Calculated properties

crystal  symmetry  case  expt.  method  remark  result
surface decomposition of CH$_3$NH* to CH$_2$NH* + H* on the Al termination of θ-CuAl$_2$(001)  -  -  -  r2SCAN+rVV10//rev-vdW-DF2  not checked against measurements  energy change of the surface reaction, each species adsorbed on its own 0.14 eV
marcasite-type nickel diantimonide  -  r2SCAN-optimized geometry with lattice parameters c < a < b  -  PBEsol  -  Sharvin conductance per unit area through the (001) plane 0.577 ×10¹⁵ S/m²; Sharvin conductance per unit area through the (100) plane 0.550 ×10¹⁵ S/m²; Sharvin conductance per unit area through the (010) plane 0.485 ×10¹⁵ S/m²; Sharvin conductance per unit area through the (110) plane 0.532 ×10¹⁵ S/m²; Sharvin conductance per unit area through the (101) plane 0.588 ×10¹⁵ S/m²; Sharvin conductance per unit area through the (011) plane 0.556 ×10¹⁵ S/m²
the gas-phase dissociative electron attachment e⁻ + Ir(CNMe) → Ir + CNMe⁻ (as loosely held pieces)  -  CNMe: methyl isocyanide  -  PBE0-D3(BJ)//ωB97X-D3(BJ)  not checked against measurements  thermochemical threshold E$_{th}$(0 K) 3.16 eV
the aqueous equilibrium [NbOF2(OH)(H2O)2] ⇌ [NbOF2(OH)2(H2O)]⁻ + H⁺  -  -  -  PBE0-D3(BJ)/SMD//B3LYP-D4 with 12 explicit outer waters  the same calculation in ωB97M-V/SMD missed its lab check; the method's mean absolute error on like measurements is 2.2 log units  negative base-10 logarithm of the acid dissociation constant at 25 °C 2.7
monoclinic ZrO2  P21/c  Ga on Zr's site  -  r2SCAN  this charge state isn't settled  net atomic charge of Ga from Bader analysis, defect charge state -2 1.85 e
beta-Si$_3$N$_4$ (0001) (clean surface)  -  C atom (in C2H6N; bonded to 3 H and N; one of 2 alike) of the adsorbed product of the step SiMe3(NMe2) → SiMe3* + NMe2*, surface coverage 0.67 nm⁻²  -  PBEsol ΔSCF on r2SCAN+rVV10 geometries  not checked against measurements; the surface is metastable, as it has a lower form; the product may have lower forms  C 1s BE shift referenced to C attached to 3 H and one N in TMSDMA vapor -0.36 eV
V_O–H complex near the a-Al$_2$O$_3$/bixbyite In$_2$O$_3$(001) interface  -  in the amorphous Al$_2$O$_3$, 5.2 Å away from interface 1  -  r2SCAN  one site in one model; shallow levels aren't counted; the passivant doesn't stay bonded at the defect; includes a wider rearrangement of the stack  most stable charge state from the valence-band maximum to the conduction-band minimum of bixbyite In$_2$O$_3$ 3 e
antipolar Pbca ZrO$_2$ co-doped with 6.25% Y and 3.12% Si on the cation sublattice and charge-compensated by 1.56% vacancies on the O sublattice  -  no applied stress, one SQS realization with cell contents Zr$_{29}$Y$_2$SiO$_{63}$  -  PBEsol  not checked against measurements  energy difference from the polar Pca2_1 phase, E − E(Pca2_1) -1.3 meV per formula unit
ScRh3  Pm-3m  -  a = 3.898 Å (ordered Cu3Au type)  r2SCAN  -  lattice parameter a 3.8966 Å
CoCp2 adsorbed on fluorinated monoclinic HfO2(001), with 7.6 bridging F per nm²  -  coverage 0.95 per nm², intact  -  RPBE-D3//r2SCAN+rVV10  not checked against measurements; one of several forms of this termination; the surface is metastable, as it has a lower form  E$_{slab}$+ads − E$_{slab}$ − E$_{ads}$,free -0.84 eV
a-In–Ga–Zn–O with cation ratio In:Ga:Zn = 1:1:4  -  Zn atom (bonded to 4 O; 3.78 Å from the defect) at an O vacancy (charge +2; the missing O was bonded to 1 Ga and 3 Zn; nearest metals Zn at 2.2 Å, Zn at 2.4 Å, Ga at 2.4 Å, Zn at 2.6 Å and Ga at 3.1 Å)  -  r2SCAN  such values missed their lab check; a learned potential made the glass  zinc-67 quadrupolar coupling C_Q -5.8 MHz; asymmetry η$_Q$ of the quadrupole coupling tensor 0.86
interstitial O in amorphous InGaZnO4 of low density (4.75 g/cm³)  -  at a site where it rests at charge 0 as a peroxide ion, with O bonded to Ga at 1.91 Å, Zn at 2.03 Å, and O bonded to Ga at 1.89 Å, Zn at 2.20 Å, Fermi level at the conduction band minimum, against ½O2  -  HISS  a learned potential made the glass; not checked against measurements, and a related check on crystals missed; a single hole may be bound too weakly; one site in one model; a lower form of another sort isn't counted  ΔE$_f$ (charge -1) 0.22 eV
the aqueous oxidation of the Si-H bond of SiHF2-H by HO2⁻  -  3 further explicit waters, etchant at 1 mol/L, multistep oxidation  -  PBE0-D3(BJ)/SMD//B3LYP-D4  this method missed its lab check  activation free energy at 25 °C (largest rise from the reactants or any earlier minimum) 80.2 kJ mol⁻¹; log₁₀(k$_{TST}$/s⁻¹) per bond (25 °C, [etchant] = 1 M) -1.3
c-boron nitride  -  P$_{\mathrm{B}}$, +2 charge state, 1 × 10²⁰ defects per cm³, at 300 K within the relaxation time approximation, excluding scattering by free carriers  -  PBEsol (partly with r2SCAN force constants) + T-matrix and Boltzmann transport  the same calculation in r2SCAN missed its lab check on dopants that give free carriers; the defect's scattering is probably a little low  upper cutoff frequency for 50% of the cumulative phonon thermal conductivity 7.5 THz; phonon MFP at 50% thermal conductivity accumulation 410 nm
the reaction Ni(CH2CHCH2)Cp(g) + 2 SiH3N(CH3)2(g) → NiSi2(s) + CpH(g) + CH3CHCH2(g) + 2 HN(CH3)2(g) + H2(g)  -  -  -  r2SCAN+rVV10//rev-vdW-DF2  this method missed its lab check, putting depositions too far uphill  electronic contribution to the reaction energy -1.89 eV; Gibbs reaction energy at 200 °C, all gases at 1 bar each -2.88 eV; Gibbs reaction energy at 300 °C, all gases at 1 bar each -3.13 eV; Gibbs reaction energy at 400 °C, all gases at 1 bar each -3.37 eV
Mo + Hg system (two neutral atoms in free space)  -  for the lowest-energy unrestricted determinant found  -  scalar-relativistic r2SCAN  -  N$_α$ − N$_β$ at R = 0.4 Å 4; N$_α$ − N$_β$ at R = 0.45 Å 4; N$_α$ − N$_β$ at R = 0.5 Å 2; N$_α$ − N$_β$ at R = 0.6 Å 2; N$_α$ − N$_β$ at R = 0.7 Å 2; N$_α$ − N$_β$ at R = 0.8 Å 2
an isolated pair of neutral Ni and Cu atoms  -  lowest electronic state found, head-on collision, by centre-of-mass energy  -  scalar-relativistic r2SCAN  not checked against measurements  r$_{min}$ at 1000 eV 0.531 Å; r$_{min}$ at 3000 eV 0.3802 Å
clean W(110) surface  -  reaction CoCp2 → C10H9Co* + H* (by C-H scission; CoCp2 = bis(cyclopentadienyl)cobalt), lateral cell area 1.13 nm², under 10 Pa of gas  -  transition-state theory on optB88-vdW//r2SCAN+rVV10  r2SCAN+rVV10 missed its lab check on sticking probabilities  log10 of the reactive sticking coefficient at 250 °C 0.0
reaction of H$_2$O with SiHF$_2$(OH) in water to give SiF$_2$(OH)$_2$ and H$_2$  -  1 M undissociated species in pure water, implicit solvent only  -  r2SCAN-D4/SMD//B3LYP-D4  checked against only a few measurements  G(products) − G(reactants) at 25 °C -93.8 kJ mol⁻¹
hafnium zirconate (HfZrO$_4$)  Pc  (Vac$_{\mathrm{O}}$ + Vac$_{\mathrm{O}}$) complex, polar orthorhombic phase, Hf and Zr in alternate (001) planes, charge +1, spin 1/2, on the O site with 1 Hf and 2 Zr at a mean 2.11 Å and the O site with 2 Hf and 2 Zr at a mean 2.19 Å, about C1 symmetry, nucleus: Zr with 5 O at 2.03 to 2.29 Å, 3.93 Å from the atom with the most spin  -  DD-PBE0 on HSE06 geometries  the isotropic part is numerically unsure by about 3 MHz; the isotropic part lacks core polarization  ⁹¹Zr Fermi contact term A$_{iso}$ -19.7 MHz
Cl dopant at the O site of amorphous In-Ga-O with cation ratio In:Ga = 3:1  -  oxygen site, original nearest neighbors: Ga 1.97 Å, In 2.12 Å, In 2.19 Å, In 2.32 Å  -  HSE06  a learned potential made the glass; not checked against measurements; one site in one model; includes a lasting rearrangement of the glass  (1+/1−) charge transition level below the CBM -0.82 eV
diamond cubic elemental silicon  Fd-3m  (O$_{\mathrm{i}}$ + Zn$_{\mathrm{Si}}$) complex, charge 0, atom: Zn with 1 O at 2.05 Å and 2 Si at 2.27 Å, part of the defect  -  PBEsol ΔSCF on r2SCAN geometries  such values missed their lab check, which had only other elements; one k-point can split like atoms by about 0.3 eV  Zn 2p core-level binding energy shift relative to substitutional Zn on the Si site in charge state -2 1.38 eV
gaseous CoO2⁺  -  triplet, rearranged, cation of: cobalt dioxide  -  ωB97X-D3(BJ)  lacks the spin-orbit correction  zero-point vibrational energy (ZPVE) 0.131 eV
elemental rhodium (Rh)  Fm-3m  cleavage through a sheet of Mg on Rh sites in the (111) plane, Mg areal density 4.0 nm⁻², i.e. 1 per 4 in-plane primitive cells, uncharged cell, interlayer spacing 2.19 Å at the cut  -  r2SCAN  -  cohesive stress at a rigid separation of 0.25 Å 26.9 GPa; cohesive stress at a rigid separation of 0.45 Å 32.2 GPa; cohesive stress at a rigid separation of 0.49 Å 32.3 GPa; cohesive stress at a rigid separation of 0.65 Å 30.9 GPa; cohesive stress at a rigid separation of 0.9 Å 25.7 GPa; cohesive stress at a rigid separation of 1.4 Å 14.8 GPa